DFT results

HSE06 hybrid DFT run on h-BN, H_i–H_i pair, at the measured lattice, charge +1, spin 1/2, about Cs symmetry, nucleus: N with 3 B at 1.44 to 1.46 Å, 2.16 Å from the atom with the most spin, mean of 2 alike (remark: this charge is never the stable one) finished: ¹⁴N isotropic hyperfine coupling constant = 11.4 MHz, nitrogen-14 anisotropic hyperfine parameter (A∥ − a)/2 = 8.12 MHz, CQ(¹⁴N) = 0.78 MHz, EFG asymmetry (Vxx − Vyy)/Vzz = 0.56, integrated spin magnetization in the atom's Voronoi volume = 0.147 electrons, PAW-sphere s spin population of the atom = 0.006 electrons
HSE06 (relaxed in HSE06) run on an O vacancy in amorphous In-Ga oxide (In:Ga = 3:1), mean over samples, Fermi level at the conduction band minimum, against ½O2 (remark: a learned potential made the glass; not checked against measurements) finished: E_f at the most stable site (q = +2) = 1.34 eV, E_f at the most stable site (q = 0) = 2.29 eV
scalar-relativistic r2SCAN run on pair of neutral Rb and Tl atoms in vacuum, rubidium projectile, thallium target at rest, energies in the laboratory system, classical scattering by the repulsive branch of the lowest state identified (remark: not checked against measurements) finished: nuclear contribution to the stopping cross section at 142 eV = 329 eV Å², nuclear contribution to the stopping cross section at 425 eV = 621 eV Å², nuclear contribution to the stopping cross section at 1418 eV = 1180 eV Å², nuclear contribution to the stopping cross section at 4255 eV = 1930 eV Å²
r2SCAN+rVV10 run on a-Al2O3 with a surface OH coverage of 7.2 per nm², reaction imidazole → N2C3H3* + H* (by N-H scission), lateral cell area: 1.11 nm² (remark: one patch of a glass that a learned potential made; the slab has a lower form) finished: dTS(H–O) of the bond formed in the reaction = 1.05 angstrom, dTS(N–Al) of the bond formed in the reaction = 2.24 angstrom, dTS(N–H) of the bond cleaved in the reaction = 1.57 angstrom, lower limit on the imaginary-mode wavenumber at the TS = 111 cm-1
a collision-limit estimate on CCSD(T)//PBE0-D3(BJ) run on gas-phase reaction NiCl2(OH2) → NiCl2 + H2O (remark: not checked against measurements; the program warned about an electronic state) finished: log10 of the upper limit to the high-pressure-limit rate constant (s⁻¹) at 200 °C = 5.7, log10 of the upper limit to the high-pressure-limit rate constant (s⁻¹) at 300 °C = 7.4, log10 of the upper limit to the high-pressure-limit rate constant (s⁻¹) at 400 °C = 8.6
harmonic transition-state theory on rev-vdW-DF2 run on Ru(cyclo[CH2CHCHCHCHCH])(CO)3* → Ru(CO)3* + cyclo[CH2CHCHCHCHCH]* on Al-terminated RuAl(100) (remark: this method missed its lab check on barriers) finished: log10 of the rate constant of the forward reaction in s⁻¹ at 200 °C = 12.1, log10 of the rate constant of the forward reaction in s⁻¹ at 300 °C = 12.3, log10 of the rate constant of the forward reaction in s⁻¹ at 400 °C = 12.4, common logarithm of the rate constant of the back reaction in s⁻¹ per site, at 300 °C and unit coverages = -5.4
HSE06 at r2SCAN's lattice run on monoclinic HfO2 (P21/c), N_O–H_i pair, charge +2, at a 3-fold site of O, C1 symmetry, local vibrational mode: the 3rd highest of 3, mainly a stretch of O-N (remark: its lab check passed, but had no case like this) finished: vibrational frequency in the harmonic approximation = 945 cm-1
rev-vdW-DF2 run on the reaction cyclo[C(O)CCHCH2CCHCHCH2]* → cyclo[C(O)CCHCHCCHCHCH2]* + H* on Rh(211) finished: C-H separation at the saddle point for the dissociating bond = 1.48 angstrom, ν_imag of the transition state (magnitude, slab frozen) = 925 cm-1, net Bader charge of the adsorbate at the transition state = -0.95 e, zero-point energy contribution to the forward activation barrier = -0.21 eV